Calculated properties

## a free-standing (101) film of 5 cation layers cut from tetragonal (P42/nmc) ZrO2, indexed on a 3.6 × 3.6 × 5.2 Å cell, with 4 × (O replaced by NH) on each face per 45 Å² cell
PBEsol on r2SCAN+rVV10 geometries results
remark: not checked against measurements; sensitive to the arrangement of H
magnitude of the difference between its faces' vacuum levels: 0.06 eV

## Si, S_Si-Pt_Si associate, net magnetization 1 μB (q = +1), 2 μB (q = 0)
DD-r2SCAN results
remark: the spin is unsure
transition level above valence band (+1/0): 0.66 eV
transition level below conduction band (+1/0): 0.49 eV

## rhombohedral LaAlO3 (R-3c), vacancy of La, net spin 5 μB at charge +2 and 4 μB at charge +1
DD-r2SCAN results
remark: from an extrapolated curve; such values missed their lab check
relaxation energy (charge +2, from the geometry of charge +1): 1.06 eV
Huang Rhys factor (charge +2, from the geometry of charge +1): 32

## AlH₃(N(CH₃)₃) adsorbed on Al/Ir-terminated IrAl(110) precovered with 2.9 CH₂CHCH₂ per nm², periodic surface cell of 1.02 square nanometres
rev-vdW-DF2 results
remark: a bond is so stretched that an adsorbate may be little more than its pieces
shortest bond from adsorbate Al to surface Ir: 2.48 Å
shortest bond from adsorbate Al to surface Al: 2.72 Å
shortest bond from adsorbate H to surface Ir: 1.65 Å
Al-N bond length within the adsorbate: 2.08 Å
longest C-N bond length within the adsorbate: 1.49 Å
longest Al-H bond length within the adsorbate: 2.01 Å

## step H₂* + Cl* → HCl* + H* on Co/Si-terminated CoSi(100) at a pre-existing Cl coverage of 8.5 per nm², periodic surface cell of 1.17 square nanometres
harmonic transition-state theory on RPBE//rev-vdW-DF2 results
remark: the surface itself rearranges; the layer rearranges into a higher form than its reference, and a lower one may exist; the barrier may be too high, as the path starts above the reactants' lowest state
log10 of the forward rate constant in s⁻¹ (200 °C, per site at unit coverages): 5.3
log10 of the forward rate constant in s⁻¹ (300 °C, per site at unit coverages): 6.6
log10 of the forward rate constant in s⁻¹ (400 °C, per site at unit coverages): 7.5

## initially bare Mo(110), then modified (added H: 1.2 per nm²), recoil ejection of Mo from the surface, kick along the outward normal to the Mo atom, which has 10 Mo-Mo and 1 Mo-H bonds to the surface and lies 1.11 Å below the highest atom, 0.84 nm² cell at 0 K
r2SCAN molecular dynamics results
remark: not checked against measurements
outward kinetic energy left to the Mo once it has escaped (estimated after a recoil of 7.981 eV): 0.32 eV
outward kinetic energy left to the Mo once it has escaped (estimated after a recoil of 10.63 eV): 3.01 eV

## ordered In₀.₅Al₀.₅P (P4̄m2), point defect Ge_P
r²SCAN results
distance from the Ge atom to its nearest neighbour, Al (charge +1): 2.46 Å
displacement of the Ge atom from the lattice site (charge +1): 0.23 Å

## the reactant complex of the gas-phase ligand exchange Ti(CH3)Cl3 + Al(N(CH3)2)3 → Ti(N(CH3)2)Cl3 + Al(N(CH3)2)2(CH3), singlet
ωB97X-D3(BJ) results
Ti-C distance (bond that the reaction breaks): 2.02 Å
Ti-C Mayer bond order (bond that the reaction breaks): 1.25
Al-N distance (bond that the reaction breaks): 1.96 Å
Al-N Mayer bond order (bond that the reaction breaks): 0.57
Ti-N distance (bond that the reaction forms): 2.05 Å
Ti-N Mayer bond order (bond that the reaction forms): 0.70

## amorphous phase of In-Ga-Zn-O with 1:3:6 cation stoichiometry, Zn atom (bonded to 4 O; 3.63 Å from the defect) at an O vacancy (charge 0; the missing O was bonded to 4 Zn; nearest metals Zn at 1.6 Å, Zn at 1.8 Å, Zn at 1.8 Å, Zn at 2.9 Å and Zn at 3.1 Å)
LAK on r2SCAN geometries results
remark: such values missed their lab check; a learned potential made the glass
quadrupole coupling C_Q of ⁶⁷Zn: -28.1 MHz

## amorphous phase of In-Ga-Zn-O with 1:4:1 cation stoichiometry, Zn atom (bonded to 4 O; 2.41 Å from the defect) at interstitial H (charge +1; as a hydroxyl; nearest metals Ga at 2.3 Å, Zn at 2.4 Å, Zn at 2.4 Å, Ga at 2.7 Å and Ga at 3.0 Å)
r²SCAN results
remark: not checked against measurements; a learned potential made the glass; without the cell's charged background, about 0.2 eV higher per unit of positive charge; with the core hole its sign may differ
initial-state Zn 1s binding-energy shift (relative to its element's mean in the defect-free film): 0.03 eV
initial-state Zn 1s binding-energy shift (relative to the same atom without the defect): 0.05 eV

## chlorinated α-Al₂O₃(0001), with 5.1 terminal Cl and 5.1 bridging OH per nm², surface Al atom (bonded to 5 O; 4.1 Å below the adsorbate-free surface's top heavy atom) beside the adsorbed product of the step O-H* + SiH(NMe2)3 → O-SiH(NMe2)2* + HNMe2, surface concentration Γ = 0.73 nm⁻²
PBEsol ΔSCF on r2SCAN+rVV10 geometries results
remark: its lab check passed, but had no case like this; its calibration, in a metal, may not carry over; the product may have lower forms
core-level Al 2p3/2 binding energy (from the vacuum level of the adsorbate-free surface, calibrated to one measured line): 81.09 eV

## splitting of surface-bound N₂H₄ into surface-bound NH₂NH and H on the ruthenium (101̄5) surface already carrying 1.8 cyclopentadienyl ligands per square nanometer, periodic surface cell of 1.69 square nanometres
harmonic transition-state theory on optB88-vdW//rev-vdW-DF2 results
remark: the same calculation in rev-vdW-DF2 missed its lab check on clean surfaces' barriers
log10 of the forward rate constant in s⁻¹ (200 °C): 8.6
log10 of the forward rate constant in s⁻¹ (300 °C): 9.4
log10 of the forward rate constant in s⁻¹ (400 °C): 10.0
log10 of the backward rate constant in s⁻¹ (300 °C, per site at unit coverages): 3.8

## monoclinic HfO₂, Nᵢ-Ta_Hf associate, charge +1, spin 1/2, about C1 symmetry, nucleus: Ta with 7 O at 2.00 to 2.27 Å and 1 N at 2.10 Å, part of the defect, 2.1 Å from the atom with the most spin
HSE06 results
remark: transition-metal guests' couplings missed their lab check; this charge is never the stable one; the PAW potential made test molecules' isotropic parts too large; the isotropic part lacks core polarization; in a test radical the isotropic part was over 25% off the all-electron value
principal ¹⁸¹Ta hyperfine value (smallest in size): -31.5 MHz
principal ¹⁸¹Ta hyperfine value (middle in size): -35.0 MHz
principal ¹⁸¹Ta hyperfine value (largest in size): -38.4 MHz

## InP (F4̄3m), ordered alloy with silicon at a site fraction x = 1/8 on the phosphorus sublattice, neutral In₈P₇Si supercell, space group F4̄3m, uniaxial tension along [111], all other stress components relaxed
r²SCAN results
distance between the In-P neighbours that the load stretches most (at 12.5% tensile strain): 2.812 Å
distance between the In-P neighbours that the load stretches most (at 15% tensile strain): 2.903 Å
distance between the In-P neighbours that the load stretches most (at 17.5% tensile strain): 3.045 Å
distance between the In-P neighbours that the load stretches most (at 18.8% tensile strain): 3.116 Å
distance between the In-P neighbours that the load stretches most (at 20% tensile strain): 3.412 Å

## amorphous phase of In-Ga-Zn-O with 2:1:3 cation stoichiometry, Zn atom (bonded to 5 O; 3.31 Å from the defect) at an O vacancy holding one H (charge -1; as H on metal; the missing O was bonded to 2 In and 1 Ga; nearest metals In at 1.9 Å, Ga at 1.9 Å, In at 2.4 Å, Zn at 2.6 Å and Zn at 3.3 Å)
r²SCAN results
remark: not checked against measurements; a learned potential made the glass; it may ionize in a larger cell; metals trap two of the electrons, and in HSE06 such forms are almost never as stable as charge +1; without the cell's charged background, about 0.2 eV higher per unit of positive charge; with the core hole its sign may differ
initial-state Zn 1s binding-energy shift (relative to its element's mean in the defect-free film): -0.24 eV
initial-state Zn 1s binding-energy shift (relative to the same atom without the defect): -0.05 eV

## amorphous phase of In-Ga-Zn-O with 3:2:1 cation stoichiometry, O atom (neighbours Ga at 1.85 Å (which has 4 O), Ga at 1.88 Å (4 O), Zn at 1.96 Å (5 O), In at 2.52 Å (6 O)), pristine, quenched model 3, 1 eV broadening, energies calibrated against the measured ZnO peak
LAK with a full core hole on r2SCAN geometries results
remark: not checked against measurements; a learned potential made the glass
peak cross-section of the O K-edge absorption (1st of 3 peaks): 1.05 Mb
peak cross-section of the O K-edge absorption (2nd of 3 peaks): 0.96 Mb
peak cross-section of the O K-edge absorption (3rd of 3 peaks): 0.79 Mb

## amorphous phase of In-Ga-Zn-O with 1:2:1 cation stoichiometry, O atom (bonded to 1 In, 1 Ga and 1 Zn; 2.20 Å from the defect) at interstitial H (charge +1; as a hydroxyl; nearest metals Ga at 2.5 Å, Ga at 2.5 Å, Zn at 2.9 Å, In at 3.0 Å and In at 4.0 Å)
r²SCAN results
remark: not checked against measurements; a learned potential made the glass; includes a lasting rearrangement of the glass; without the cell's charged background, about 0.2 eV higher per unit of positive charge; with the core hole its sign may differ
initial-state O 1s binding-energy shift (relative to its element's mean in the defect-free film): 0.23 eV
initial-state O 1s binding-energy shift (relative to the same atom without the defect): 0.29 eV

## α-cristobalite SiO₂ (101) with silanol number αOH = 4.9 nm⁻² (single silanols), C atom (in C8H19HfN2O2; bonded to 2 H, N and C; one of 2 alike) of the adsorbed product of the step O-Hf(NEtMe)3* + AcOH → O-Hf(NEtMe)2(OAc)* + HNEtMe (earlier: Hf(NEtMe)4 binds at O-H and loses NEtMe as HNEtMe), surface concentration Γ = 0.61 nm⁻²
r2SCAN on r2SCAN+rVV10 geometries results
remark: the product may have lower forms
Bader charge of C (ground state): 0.43 e
Bader charge of C (with the core hole, counting its charge): -0.72 e
adsorbate's gain of Bader electrons with the core hole (which overstates the charge transfer): 0.07
range of the initial-state C 1s shifts over the like atoms (highest less lowest): 0.06 eV

## gaseous PtCl2(PMe3)⁻, doublet, anion of: dichloro(trimethylphosphine)platinum
ωB97X-D3(BJ) results
zero-point energy: 3.193 eV

## MgO, Li_Mg-Li_Mg associate, ground-state structure at each charge state q
HSEsol results
remark: the supercell may bias an open shell's anisotropy; not checked against measurements
slope of the formation energy with tensile biaxial strain in the (001) plane (charge -1, Fermi level at the valence band top, minimum over orientations): -5 meV/%
slope of the formation energy with tensile biaxial strain in the (001) plane (charge -1, Fermi level at the valence band top, maximum over orientations): -4 meV/%
slope of the formation energy with tensile strain under uniaxial stress along [110] (charge -1, Fermi level at the valence band top, minimum over orientations): -36 meV/%
slope of the formation energy with tensile strain under uniaxial stress along [110] (charge -1, Fermi level at the valence band top, maximum over orientations): 32 meV/%

## amorphous In-Ga oxide (In:Ga = 1:2), Ga atom (neighbours O at 1.80, 1.92 and 1.93 Å; H at 1.53 Å; nearest metal Ga at 2.89 Å; 1.53 Å from the defect) at an O vacancy holding two H (charge +2; as one H on metal and a hydroxyl; the missing O was bonded to 2 In and 1 Ga; nearest metals Ga at 1.9 Å, In at 2.3 Å, In at 2.4 Å, In at 3.4 Å and Ga at 3.5 Å)
LAK ΔSCF on r2SCAN geometries results
remark: not checked against measurements; a learned potential made the glass; includes a lasting rearrangement of the glass; without the cell's charged background, about 0.2 eV higher per unit of positive charge
core-level Ga 2p binding-energy shift (relative to its element's mean in the defect-free film): -0.04 eV

## CH₃CH₂CH₂ on the Si-terminated (110) surface of Mo₅Si₃
rev-vdW-DF2 results
remark: this method missed its lab check
formation energy (against CH4(g) and H2(g)): 1.28 eV

## vitreous Ta₃N₅, one He atom, at one cell's bottleneck, in a ring of 5 Ta and 5 N atoms, centred 1.65 Å from the nearest atom of the undisturbed glass, closest contact He to Ta 2.02 Å
r2SCAN+rVV10 results
remark: a learned potential made the glass; bonds of the glass change
length of the hop over the barrier: 4.0 Å
largest net move of an atom of the glass in the hop over the barrier: 0.1 Å
barrier of that single hop from its shallower side (at coarser settings): 0.72 eV
barrier of that single hop from its deeper side (at coarser settings): 0.74 eV

## bixbyite In₂O₃, Vac_In-N_O associate, 6-fold O-coordinated In site, mean distance 2.19 Å, total magnetic moment 1 μB for q = +3 and 0 μB for q = +2
r²SCAN results
remark: it has rearranged away from the named sites; one charge is never the lowest (negative U); the same atoms are lower as another defect; one charge would lose its carrier to a band; such values missed their lab check
effective phonon energy (charge +3, along the +3/+2 configuration coordinate): 22 meV
relaxation energy (charge +2, from the geometry of charge +3): 0.66 eV
Huang Rhys factor (charge +2, from the geometry of charge +3): 18
effective phonon energy (charge +2, along the +3/+2 configuration coordinate): 30 meV
emission width at 0 K (electron capture at charge +3): 0.42 eV